1. V₃Cr (Immm, no. 71): MACE-MPA-0 (machine-learned potential) bulk modulus 220 GPa
2. YAgTe2 (P-3m1): PBEsol formation energy -0.90 eV per atom
3. defect chalcopyrite manganese thiogallate, +3% (001) biaxial strain: DD-r2SCANH magnetic moment 0.71 μB per atom
4. BeHgSn₂As₄ (I4̄2m, no. 121): MGGAC computed smallest direct gap 0.896 eV
5. PdMn7 (Fm-3m), -2% biaxial strain in the (001) plane: MVS (remark: doubtful: the cells may be in different spin or electronic states, so their differences needn't come from the stated change) magnetic moment 2.00 μB per atom
6. BaLaPt2Bi2 (P-3m1): r2SCAN lowest optical phonon at the zone centre (negative if imaginary) 40.59 cm⁻¹
7. CuAu-type copper indium diselenide, -3% (001) biaxial strain: PET-OMAD-S+D3(BJ) (machine-learned potential) mean lattice thermal conductivity at 300 K 4.178 W/(m K), lattice thermal conductivity across the c axis at 300 K 4.322 W/(m K), lattice thermal conductivity along the c axis at 300 K 3.891 W/(m K), mean lattice thermal conductivity at 300 K with a single isotope of each element 4.215 W/(m K); vs observed: unstrained CuInSe2 (chalcopyrite, I-42d): thermal conductivity 0.09 W/(cm K), thermal conductivity 3.7 W/(m K) (300 K)
8. Ti₂Rh₂Co₃Ni (Fmmm, no. 69), uniaxial strain ∥ [001]: -1.2%: PBEsol (remark: without LO-TO splitting) highest zone-center phonon 296 cm⁻¹
9. lithium iodide (LiI) (P3̄m1, no. 164), uniaxial strain ∥ [11̄00]: +0.5%: HSE06+D3 lowest optical phonon at the zone centre (negative if imaginary) 44.48 cm⁻¹
10. Ta5MoN6 (P-6): HSE06 (remark: doubtful) density of states within about 0.4 eV of the Fermi level 0.217 states/eV per atom
11. La2TaNb3Ru4 (C222): r2SCAN (remark: without LO-TO splitting) highest zone-center phonon 254 cm⁻¹
12. BaYAgS2Se (Cmcm): r2SCAN+rVV10+SOC formation energy -1.91 eV per atom
13. TaRh₂Ga (I4/mmm, no. 139): HISS density of states within about 0.2 eV of the Fermi level 0.083 states/eV per atom
14. ordered Sn₀.₁₂₅Si₀.₈₇₅ (P3m1, no. 156): r2SCAN (remark: doubtful) lattice thermal conductivity along the c axis at 300 K 20.40 W/(m K)
15. Ba2AgO2I (R-3m): optPBE-vdW (remark: doubtful) electron effective mass 0.59 electron masses
16. BaMg₃O₄ (Cmmm, no. 65): BEEF-vdW electron effective mass 0.30 electron masses
17. SrGeAs2O8 (C2/m): HSE06 bulk modulus 71 GPa
18. LaAg₃Al (Cm, no. 8): BEEF-vdW volume 22.4 Å³ per atom
19. Pt4Pd3Al (I4/mmm): WC density of states within about 0.2 eV of the Fermi level 1.110 states/eV per atom
20. Au₂HgSiSSe₃ (Cm, no. 8): PBEsol (remark: doubtful: it relaxed to a cell whose proportions differ from the given one's by over 8%; without LO-TO splitting) highest zone-center phonon 488 cm⁻¹
21. Ag₃CuAl₂ (P3m1, no. 156): PET-OMat-S (machine-learned potential) formation energy 0.03 eV per atom
22. Ru₂CoAl₃ (Cmmm, no. 65): PBEsol elastic Debye temperature 551.2 K
23. Nb2Ge (P4/nmm): r2SCAN density 8.317 g/cm³, mean distance to the nearest neighbour 2.657 Å, lattice constant a 3.756 Å, lattice constant c 7.313 Å, mean distance from the Nb site to its first shell of neighbours 2.709 Å
24. TiNiAs (P6₃/mmc, no. 194): HSE12s (remark: without LO-TO splitting) highest zone-center phonon 295 cm⁻¹